First-principles data

* bare Pd(111) slab, surface Pd atom (bonded to 9 Pd, and to 2 C of the adsorbate; 0.2 Å above the adsorbate-free surface's top heavy atom) beside intact adsorbed hexafluoroacetylacetone (enol), coverage 0.95 per nm²: r²SCAN+rVV10 shortest bond length Pd-Pd 2.74 Å, longest bond length Pd-Pd 2.90 Å, shortest bond length Pd-C (to the adsorbate) 2.16 Å, longest bond length Pd-C (to the adsorbate) 2.23 Å